First-principles data

At the r2SCAN on HSE06 geometries level, the lithium-beryllium pair (Li_Ga–Beᵢ) in GaN (gallium nitride) (charge +1, spin 1/2, about Cs symmetry, nucleus: N with 4 Ga at 1.94 to 1.95 Å, 2.97 Å from the atom with the most spin, mean of 2 alike) shows a ¹⁴N nuclear quadrupole coupling constant of 0.30 MHz and a Voronoi atomic spin population ρ of 0.057 electrons.
According to r2SCAN on HSE06 geometries, substitutional nitrogen on the oxygen site (NO) in zircon (ZrSiO₄) (charge +2, spin 1/2, about C1 symmetry, nucleus: N with 1 O at 1.40 Å, 1 Si at 1.83 Å and 1 Zr at 2.21 Å, part of the defect and with the most spin) (remark: a lower, rearranged state exists) has a ¹⁴N nuclear quadrupole coupling constant of -6.47 MHz and a Voronoi atomic spin population ρ of 0.777 electrons.